Simulation summary

formula  symmetry  theory  result
CuCo$_2$V  Fm$\bar{3}$m, #225  r2SCAN  average volume of vanadium atoms by Bader partitioning 9.6 Å^3; average volume of cobalt atoms by Bader partitioning 12.2 Å^3; average volume of copper atoms by Bader partitioning 11.5 Å^3
MnSiF$_6$·6H$_2$O  P$\bar{3}$, #147  r2SCAN+U+rVV10  ΔE to next VB (same spin) 0.00 eV; depth of the opposite-spin valence-band top below the VBM 2.22 eV
SnNi$_2$Er$_6$  Immm, #71  r2SCAN  nearest-neighbour spacing d(Ni–Ni) 2.51 angstrom; first-neighbor distance r(Er–Ni) 2.67 angstrom; first-neighbor distance r(Er–Sn) 3.03 angstrom
CsKAuF6  Cm  r2SCAN  first-neighbor distance r(Au–F) 1.94 angstrom; first-neighbor distance r(K–F) 2.78 angstrom; first-neighbor distance r(Cs–F) 2.92 angstrom
IrSr$_3$N$_3$  P6$_3$/m, #176  r2SCAN  first-neighbor distance r(Ir–N) 1.89 angstrom; first-neighbor distance r(Sr–N) 2.65 angstrom
GaCrNbC  P$\bar{6}$m2, #187  r2SCAN  Nb-4d N(E$_F$) per eV per Nb atom 0.66; Cr-3d N(E$_F$) per eV per Cr atom 0.65; Ga-4s N(E$_F$) per eV per Ga atom 0.010; Ga-4p N(E$_F$) per eV per Ga atom 0.15; C-2p N(E$_F$) per eV per C atom 0.091
GaMgSr  P4/nmm, #129  r2SCAN  absorptive part of the interband relative permittivity at 0.5 eV 31; absorptive part of the interband relative permittivity at 0.75 eV 21; absorptive part of the interband relative permittivity at 1 eV 14; absorptive part of the interband relative permittivity at 1.25 eV 11; absorptive part of the interband relative permittivity at 1.5 eV 16; absorptive part of the interband relative permittivity at 2 eV 24
NpCaNa$_2$Cl$_8$  P2/m, #10  r2SCAN+rVV10 shifted to the HSE06 gap  direct optical absorption onset E$_{onset}$ at 1 μm⁻¹ 3.27 eV; calculated absorption onset relative to the band gap 0.20 eV; direct optical absorption onset E$_{onset}$ at 10 μm⁻¹ 4.38 eV; direct optical absorption coefficient α at λ = 589 nm 0.00 per μm; theoretical maximum power conversion efficiency of a 0.5 μm thick solar cell from direct absorption 2.0 %